First-principles data

Calculations on ordered Mg0.5Zn0.5O (010) (Cm) (8.3 Å film) with MACE-MPA-0+D3(BJ) (machine-learned potential) yield a surface energy of 1.48 J/m².